{"formula": "orthorhombic Y2Ge3", "sg": "No. 71", "xc": "r2SCAN", "net spin moment [μ_B/atom]": 0.0}
{"formula": "MgNi3Ge2", "sg": "P6/mmm", "xc": "r2SCAN", "net spin moment [μ_B/atom]": 0.0}
{"formula": "rhombohedral MgPdF6", "sg": "No. 148", "xc": "r2SCAN", "net spin moment [μ_B/atom]": 0.0}
{"formula": "tetragonal Hf3N4H", "sg": "No. 99", "xc": "r2SCAN", "net spin moment [μ_B/atom]": 0.0}
{"formula": "tetragonal Zn5BeSe4Br4", "sg": "No. 111", "xc": "HSE06", "net spin moment [μ_B/atom]": 0.0}
{"formula": "monoclinic Cu2Ta4O11", "sg": "No. 13", "xc": "r2SCAN+U", "net spin moment [μ_B/atom]": 0.0}
{"formula": "tetragonal Y(O2)F", "sg": "No. 113", "xc": "r2SCAN+rVV10", "net spin moment [μ_B/atom]": 0.0}
{"formula": "LuBeAsTe", "sg": "P3m1", "xc": "r2SCAN", "net spin moment [μ_B/atom]": 0.0}
{"formula": "hexagonal Rh2IrTe3", "sg": "No. 194", "xc": "r2SCAN+rVV10", "net spin moment [μ_B/atom]": 0.0}
{"formula": "orthorhombic CuBe2BS4", "sg": "No. 31", "xc": "PBEsol", "net spin moment [μ_B/atom]": 0.0}
{"formula": "Th2ScH6", "sg": "Immm", "xc": "r2SCAN", "net spin moment [μ_B/atom]": 0.0}
{"formula": "rhombohedral GaAl4B6", "sg": "No. 166", "xc": "LDA", "net spin moment [μ_B/atom]": 0.0}
{"formula": "Ga2SnBi2", "sg": "I4/mmm", "xc": "r2SCAN+rVV10", "net spin moment [μ_B/atom]": 0.0}
{"formula": "rhombohedral Th2CN", "sg": "No. 166", "xc": "r2SCAN", "net spin moment [μ_B/atom]": 0.0}
{"formula": "δ′-LiAl3", "xc": "r2SCAN", "net spin moment [μ_B/atom]": 0.0}
{"formula": "trigonal Ca2H2Te", "sg": "No. 164", "xc": "r2SCANh", "net spin moment [μ_B/atom]": 0.0}
{"formula": "AlMoO4", "sg": "C2/m", "xc": "HSE06", "net spin moment [μ_B/atom]": 0.0}
{"formula": "triclinic Ca(OF2)2(PF6)2", "sg": "No. 2", "xc": "r2SCAN+rVV10", "net spin moment [μ_B/atom]": 0.0}
{"formula": "orthorhombic SrCaNi2H6", "sg": "No. 38", "xc": "r2SCAN", "net spin moment [μ_B/atom]": 0.0}
{"formula": "tetragonal Nb2CuZn5", "sg": "No. 123", "xc": "r2SCAN", "net spin moment [μ_B/atom]": 0.0}
{"formula": "Li2CoSi3", "sg": "P63/mmc", "xc": "r2SCAN", "net spin moment [μ_B/atom]": 0.0}
{"formula": "HfTiN2", "sg": "Fd-3m", "xc": "r2SCAN", "net spin moment [μ_B/atom]": 0.0}
{"formula": "hexagonal VOs3BeB7", "sg": "No. 186", "xc": "r2SCAN", "net spin moment [μ_B/atom]": 0.0}
{"formula": "triclinic BeCd2ZnAs8", "sg": "No. 1", "xc": "r2SCAN+rVV10", "net spin moment [μ_B/atom]": 0.0}